{"compound": "tetragonal Pb4SnS4Te", "space_group": "I4mm", "method": "GGA-PBEsol", "hole effective mass (harmonic mean over directions) [m_e]": 0.345}
{"compound": "trigonal Ca3HfMn2O9", "space_group": "P-3m1", "method": "r²SCAN", "hole effective mass (harmonic mean over directions) [m_e]": 1.270, "maximum local spin moment [μ_B]": 2.710}
{"compound": "monoclinic C5RuSe5", "space_group": "C2/c", "method": "BEEF-vdW", "hole effective mass (harmonic mean over directions) [m_e]": 1.110}
{"compound": "Ag2ReF6", "space_group": "P-3m1", "method": "OFR2", "hole effective mass (harmonic mean over directions) [m_e]": 5.163, "maximum local spin moment [μ_B]": 2.488}
{"compound": "cubic Cs2LiNF6", "space_group": "Fm-3m", "system": "at 9 GPa", "method": "GGA-PBEsol", "remark": "doubtful", "hole effective mass (harmonic mean over directions) [m_e]": 2.067}
{"compound": "LuInO3", "space_group": "R3c", "method": "HSE", "remark": "doubtful", "hole effective mass (harmonic mean over directions) [m_e]": 2.263}
{"compound": "trigonal Be3Zn3Se4Te2", "space_group": "P3m1", "method": "r²SCAN", "hole effective mass (harmonic mean over directions) [m_e]": 0.331}
{"compound": "monoclinic ordered Ag2Si0.5Ge0.5S3", "space_group": "Cm", "system": "at 6 GPa", "method": "r²SCAN", "hole effective mass (harmonic mean over directions) [m_e]": 0.825}
{"compound": "α-B", "space_group": "R-3m", "system": "+0.8% biaxial strain in the (11-20) plane", "method": "LMBJ", "hole effective mass (harmonic mean over directions) [m_e]": 0.303, "lab value": "unstrained B (β-rhombohedral, R-3m): hole mass = 1.8 m_e"}
{"compound": "tetragonal ZnSnO3", "space_group": "P4/mbm", "method": "GGA-PBEsol", "hole effective mass (harmonic mean over directions) [m_e]": 1.526, "median optical transition energy [eV]": 6.373}
{"compound": "orthorhombic HfTi2Pt4Sb4", "space_group": "Ama2", "method": "r²SCAN", "remark": "doubtful", "hole effective mass (harmonic mean over directions) [m_e]": 0.486}
{"compound": "orthorhombic CF3I", "space_group": "Cmce", "method": "r2SCAN+D3(BJ)", "hole effective mass (harmonic mean over directions) [m_e]": 1.913}